DFT results

Within r2SCAN meta-GGA, a Ga atom (bonded to 4 O at 1.83 to 1.93 Å) (the lower in coupling of 2 such) in amorphous InGaZnO$_4$ (a-InGaZnO$_4$) (pristine, quenched model 3) (remark: such values missed their lab check; a learned potential made the glass) is found to have a quadrupole coupling C_Q of ⁷¹Ga of 10.7 MHz and a field-gradient asymmetry η of 0.31.
A Ga atom (bonded to 4 O at 1.80 to 1.94 Å) in amorphous In-Ga-Zn oxide (In:Ga:Zn = 2:1:1) (defect-free, quenched sample 4) was studied in HSE06 on r2SCAN geometries (remark: such values missed their lab check; a learned potential made the glass), where its quadrupole coupling C_Q of ⁷¹Ga equals -31.7 MHz.
A Ga atom (bonded to 5 O at 1.86 to 2.07 Å) in amorphous 1:2:1 indium-gallium-zinc oxide (pristine, quenched model 4) was studied in LAK on r2SCAN geometries (remark: such values missed their lab check; a learned potential made the glass), where its quadrupole coupling C_Q of ⁷¹Ga equals 9.3 MHz.
A Ga atom (bonded to 4 O at 1.81 to 1.94 Å) in amorphous 1:4:1 indium-gallium-zinc oxide (pristine, quenched model 2) was studied in r2SCAN with semicore states (remark: such values missed their lab check; a learned potential made the glass), where its quadrupole coupling C_Q of ⁷¹Ga equals -29.6 MHz.
A Ga atom (bonded to 4 O; 2.86 Å from the defect) at an O vacancy holding one H (charge +1; as H on metal; the missing O was bonded to 3 In and 1 Ga; nearest metals In at 2.0 Å, In at 2.2 Å, In at 2.3 Å, Ga at 2.9 Å and In at 3.7 Å) in amorphous InGaO_x (In/Ga = 3/1) was studied in HSE06 on r2SCAN geometries (remark: such values missed their lab check; a learned potential made the glass), where its quadrupole coupling C_Q of ⁷¹Ga equals 13.6 MHz.
Within r2SCAN with semicore states, a Ga atom (bonded to 4 O at 1.81 to 1.85 Å) in amorphous GaZnO_x (Ga/Zn = 5/1) (pristine, quenched model 1) (remark: such values missed their lab check; a learned potential made the glass) is found to have a quadrupole coupling C_Q of ⁷¹Ga of -10.9 MHz.
A Ga atom (bonded to 4 O at 1.83 to 1.86 Å) in amorphous In-Ga oxide (In:Ga = 2:1) (defect-free, quenched sample 1) was studied in HSE06 on r2SCAN geometries (remark: such values missed their lab check; a learned potential made the glass), where its quadrupole coupling C_Q of ⁷¹Ga equals 26.7 MHz.
Within LAK on r2SCAN geometries, a Ga atom (bonded to 4 O; 3.12 Å from the defect) at an O vacancy holding one H (charge +1; as H on metal; the missing O was bonded to 1 In and 2 Ga; nearest metals Ga at 1.8 Å, In at 2.1 Å, Ga at 2.8 Å, Ga at 3.2 Å and Ga at 3.2 Å) in amorphous 1:3:2 indium-gallium-zinc oxide (remark: such values missed their lab check; a learned potential made the glass) is found to have a quadrupole coupling C_Q of ⁷¹Ga of 17.3 MHz.
A Ga atom (bonded to 4 O; 3.27 Å from the defect) at an O vacancy (charge +2; the missing O was bonded to 1 Ga and 3 Zn; nearest metals Zn at 2.1 Å, Zn at 2.4 Å, Ga at 2.5 Å, Ga at 2.9 Å and Zn at 3.2 Å) in amorphous 1:3:6 indium-gallium-zinc oxide was studied in r2SCAN meta-GGA (remark: such values missed their lab check; a learned potential made the glass; the structure isn't a minimum in HSE06; includes a lasting rearrangement of the glass), where its quadrupole coupling C_Q of ⁷¹Ga equals -15.2 MHz and its field-gradient asymmetry η equals 0.56.
A Ga atom (bonded to 4 O; 3.71 Å from the defect) at interstitial H (charge -1; as a hydroxyl; nearest metals Zn at 2.3 Å, Ga at 2.5 Å, Ga at 2.5 Å, Zn at 2.6 Å and Zn at 2.8 Å) in amorphous 2:1:2 indium-gallium-zinc oxide was studied in HSE06 on r2SCAN geometries (remark: such values missed their lab check; a learned potential made the glass; metals trap two of the electrons, and in HSE06 such forms are almost never as stable as charge +1), where its quadrupole coupling C_Q of ⁷¹Ga equals -15.7 MHz.
Within r2SCAN with semicore states, a Ga atom (bonded to 4 O at 1.80 to 1.91 Å) (the lower in coupling of 2 such) in amorphous InGaO_x (In/Ga = 1/1) (pristine, quenched model 1) (remark: such values missed their lab check; a learned potential made the glass) is found to have a quadrupole coupling C_Q of ⁷¹Ga of -21.0 MHz.
A Ga atom (bonded to 4 O; 2.40 Å from the defect) at interstitial H (charge -1; as a hydroxyl; nearest metals Ga at 2.4 Å, Ga at 2.6 Å, Zn at 2.6 Å, In at 2.7 Å and In at 2.8 Å) in amorphous 5:1:3 indium-gallium-zinc oxide was studied in HSE06 on r2SCAN geometries (remark: such values missed their lab check; a learned potential made the glass; it may ionize in a larger cell; metals trap two of the electrons, and in HSE06 such forms are almost never as stable as charge +1; includes a lasting rearrangement of the glass), where its quadrupole coupling C_Q of ⁷¹Ga equals 9.6 MHz.